First-principles data

Crystal  Symmetry  Case  Functional  Mean interatomic distance between scandium and its 4 nearest neighbouring atoms [Å]  Mean interatomic distance between gallium and its 4 nearest neighbouring atoms [Å]
monoclinic ScGaInAlN<sub>4</sub>  Pm, no. 6  1/1 superlattice  r2SCAN meta-GGA  2.101  1.966